| formula | symmetry | experimental value | functional | result |
|---|---|---|---|---|
| CuGa2AsTe2 | I-4m2 | - | r2SCAN+rVV10 | density 5.82 g/cm³; energy above competing phases 17 meV/atom; cohesive energy 3.39 eV/atom |
| MgScAlO4 | R3m | - | r2SCAN | density 3.54 g/cm³; energy above competing phases 54 meV/atom; cohesive energy 6.33 eV/atom |
| Li2MnSi2O6 | Fdd2 | - | r2SCAN+U | density 2.90 g/cm³; energy above competing phases 14 meV/atom |
| iron diselenide | Pbca | FeSe2 (ferroselite, Pnnm): density = 7.2 g/cm³ (directly measured, natural mineral) | r2SCAN | density 7.29 g/cm³; energy above competing phases 50 meV/atom; cohesive energy 3.52 eV/atom |